diamond (carbon), Ge_C–Va_C, charge 0, spin 1, about D3d symmetry, nucleus: C with 4 C at 1.54 to 1.56 Å, 2.46 Å from the atom with the most spin, mean of 6 alike; r²SCAN on HSE06 geometries (remark: in a test radical the isotropic part was over 25% off the all-electron value); isotropic ¹³C hyperfine coupling constant 5.77 MHz; dipolar ¹³C hyperfine coupling constant T (A∥ = a_iso + 2T) 1.23 MHz